DFT results

GGA-PBEsol gives CsRb2RhO4 (I-4m2, tetragonal) a magnetic moment of 0.2 μB per atom.
r2SCAN-L predicts that PrMnSi (P4/nmm, tetragonal) (remark: 4f moments left out) has a magnetic moment of 0.6 μB per atom.
r²SCAN gives L12 Ni3In (in the ferromagnetic phase) a magnetic moment of 0.2 μB per atom.
AM05 gives bixbyite-type Fe2O3 a magnetic moment of 1.6 μB per atom. Measurements on Fe2O3 (γ (maghemite), cubic) find a saturation moment per atom of 0.48 μB.
DFT-LDA predicts that FeNi2Sb (Fm-3m, cubic) (remark: not the ground state) has a magnetic moment of 0.8 μB per atom.
SCAN gives L12 Fe3Ga (under uniaxial strain of +1% in the [110] direction) a magnetic moment of 1.8 μB per atom.
GGA-PBEsol gives Fe2Pd3Ni3 (Pm, monoclinic) a magnetic moment of 1.0 μB per atom.
DFT-LDA gives CoCu3 (Cmcm) (spins 90° spiral) a magnetic moment of 0.0 μB per atom.
DFT-LDA gives Fe2ZnSi (P4/mmm, tetragonal) a magnetic moment of 0.3 μB per atom.
GGA-PBEsol predicts that Co7Ni2Cu (P3m1) (at 12 GPa) has a magnetic moment of 1.2 μB per atom.
HSE predicts that SrCr2O5 (P21/m, monoclinic) (at the lattice parameters of SrV2O5) (remark: doubtful) has a magnetic moment of 0.0 μB per atom.
HSE predicts that CsOsF6 (R-3m, rhombohedral) (under uniaxial strain of +0.5% in the [1-100] direction) has a magnetic moment of 0.4 μB per atom.